DFT results

Within ωB97X-D3(BJ), the reactant complex of the gas-phase reaction HfCpCl3 + Si(O)(OSiH3)2 → Hf(OSiCl(OSiH3)2)CpCl2 (singlet; second reactant: a molecular model of a silanone, which is an Si=O; surface modeled: silica) is found to have a distance between the Hf and Cl atoms whose bond is broken in the reaction of 2.62 Å, a Mayer bond order of the reaction's scissile Hf–Cl bond of 0.50, a Hf–O separation for the bond created by the reaction of 4.50 Å, a Mayer bond order of the new Hf–O bond made by the reaction of 0.00, a Si–Cl separation for the bond created by the reaction of 2.17 Å and a Mayer bond order of the new Si–Cl bond made by the reaction of 0.78.

An iron atom occupying a titanium lattice site in rutile titanium dioxide [P42/mnm] (charge 0, spin 2, about D2h symmetry) was studied in r²SCAN on HSE06 geometries, where its total spin-up minus spin-down population of the Fe atoms equals 3.38 electrons, its total spin-up minus spin-down population of the O atoms equals 0.49 electrons and its total spin-up minus spin-down population of the Ti atoms equals 0.13 electrons.

the unimolecular decomposition of isolated Rh(CO)⁺ to CO and Rh⁺ was studied in ωB97M-V//ωB97X-D3(BJ) (remark: not checked against measurements; an atom's spin-orbit lowering may be too small), where its dissociation energy at 0 K equals 1.57 eV.

Within r2SCAN meta-GGA, a Ge dangling bond with three Ge back-bonds in the near-interface region of Ge(001) covered by Al2O3 (0.7 Å into the Ge from interface 1, the upper (001) face of Ge against Al2O3, total charge +1, reaction: Ge-H + H on an anion → bare Ge + H2) (remark: one path at one site in one model; an end point may not be fully relaxed; not checked against measurements) is found to have a reverse reaction barrier of 1.38 eV.

Within LAK on r²SCAN geometries, an O atom (bonded to 3 In and 1 Zn; 3.36 Å from the defect) at interstitial H (charge -1; as H on metal; nearest metals In at 1.9 Å, In at 2.1 Å, In at 2.9 Å, In at 3.2 Å and In at 3.7 Å) in amorphous In-Ga-Zn oxide (In:Ga:Zn = 3:1:1) (remark: such values missed their lab check; a learned potential made the glass; usually not the lowest form at this charge; includes a lasting rearrangement of the glass) is found to have an oxygen-17 quadrupolar coupling C_Q of -2.33 MHz.

A vacancy of Hf next to interstitial H in monoclinic HfO2 [P21/c] (in its lowest form at each charge) was studied in HSE06 hybrid DFT (remark: not checked against measurements), where its defect relaxation volume in charge state -3 at E_F = E_VBM equals 6.6 Å³, its V_rel (q = -3, E_F = CBM) equals 6.4 Å³, its dE_f/dε_∥ ((001) biaxial strain, tension positive, charge state -3, E_F = E_VBM) equals -180 meV/% and its dE_f/dε (uniaxial stress ∥ [100], tensile ε > 0, q = -3, E_F = E_VBM) equals -155 meV/%.

An O atom (neighbours Ga at 1.82 Å (which has 4 O), In at 2.06 Å (5 O), In at 2.15 Å (5 O)) in amorphous mixed oxide of indium, gallium and zinc in the atomic proportions 4:2:3 (defect-free quenched configuration #4) was studied in r²SCAN ΔSCF (remark: not checked against measurements; a learned potential made the glass), where its O 1s core-level binding energy shift relative to the O average in the defect-free film equals 0.08 eV.

the reaction WO(NH2)(g) → WO(g) + NH2(g) was studied in PBE0-D3(BJ)//ωB97X-D3(BJ) (remark: not checked against measurements; a ground state's spin is unsure), where its BDE at 0 K equals 4.09 eV.